Simulation summary

transition-state theory on optB88-vdW//r²SCAN+rVV10 run on methylated a-SiO2 (SiOCH model) with 2.8 Si-CH3 and 1.4 OH per nm², reaction O-H* + BuCCH → O-(BuCCH·H)* (BuCCH = 1-hexyne), cell footprint 1.45 nm², gas pressure set to 10 Pa (remark: r2SCAN+rVV10 missed its lab check on sticking probabilities; one patch of a glass that a learned potential made; the slab may have a lower form) finished: k_B T² d ln k/dT for the reaction from the adsorbed state at 250 °C = 1.81 eV, log k (base 10, k in s⁻¹) for the surface reaction from the adsorbed state at 250 °C = -5.5, lg(k_rev/s⁻¹), T = 250 °C = -12.4, base-10 logarithm of the reactive sticking coefficient, 250 °C = -14.2